Calculated properties

Q: What does r2SCAN give for YScS3 [Pnma]?
A: The highest polar longitudinal frequency is 408 cm-1.

Task: estimate the r2SCAN result for NbTaLi2O6 [R3].
Answer: highest polar longitudinal frequency 902 cm-1

Task: estimate the r2SCAN result for CsSO3F (cesium fluorosulfate) [P2_1/c].
Answer: highest polar longitudinal frequency 1334 cm-1

Task: estimate the r2SCAN result for MgZn3Se4 [I-42m].
Answer: highest polar longitudinal frequency 315 cm-1

Q: What does r2SCAN give for novgorodovaite (Ca2(C2O4)Cl2·2H2O)?
A: The highest polar longitudinal frequency is 3517 cm-1.

Q: What does r2SCAN and r2SCAN+rVV10 give for CaSrTeSe [R3m]?
A: The highest polar longitudinal frequency is 235 cm-1.

Task: estimate the PBEsol+U result for triclinic copper(II) tungstate.
Answer: highest polar longitudinal frequency 924 cm-1

Q: What does r2SCAN give for ordered In0.125Ga0.875As [F-43m]?
A: The highest polar longitudinal frequency is 280 cm-1.

Task: estimate the r2SCAN result for CaGa2O4 (calcium gallate) [Pna2_1].
Answer: highest polar longitudinal frequency 792 cm-1

Task: estimate the r2SCAN and HSE06 result for CuGdO2 [R-3m].
Answer: highest polar longitudinal frequency 723 cm-1

Q: What does r2SCAN give for Sr2Ti3O8 [C2/m]?
A: The highest polar longitudinal frequency is 744 cm-1.

Q: What does PBEsol+U give for IrNiSr3O6 [R-3c]?
A: The highest polar longitudinal frequency is 628 cm-1.